Calculated properties

According to r²SCAN, Ru3O4 (P2/m) has an average volume per atom of 10.9 Å³/atom.